{"formula": "clean Cu(111) surface", "case": "Si atom (bonded to 4 O) of intact adsorbed Si(OEt)4, adsorbate coverage of 0.67 per nm²", "xc": "r2SCAN+rVV10", "shortest Si-O bond distance [Å]": 1.62, "largest bonded Si–O distance [Å]": 1.63, "vertical offset Δz from the highest non-H atom of the pre-adsorption surface [Å]": 3.0}
{"formula": "Ru(0001)-(2×2) with 0.25 ML of O in hcp sites", "case": "Si atom (bonded to 3 O and C) of intact adsorbed Si(nPr)(OMe)3, adsorbate coverage of 0.57 per nm²", "xc": "r2SCAN+rVV10", "shortest Si-O bond distance [Å]": 1.62, "largest bonded Si–O distance [Å]": 1.67, "d_Si-C [Å]": 1.85, "vertical offset Δz from the highest non-H atom of the pre-adsorption surface [Å]": 2.2}
{"formula": "amorphous SiO₂ after drying, with 1.4 free OH/nm² and exposed, strained Si centers", "case": "surface Si atom (bonded to 4 O, and to N of the adsorbate; 1.0 Å below the adsorbate-free surface's top heavy atom) beside intact adsorbed Sn(NMe2)4, adsorbate coverage of 0.69 per nm²", "xc": "r2SCAN+rVV10", "remark": "one small patch, and a learned potential made the glass; the surface is metastable, as it has a lower form", "shortest Si-O bond distance [Å]": 1.67, "largest bonded Si–O distance [Å]": 1.78, "bond length between surface Si and adsorbate N [Å]": 1.90}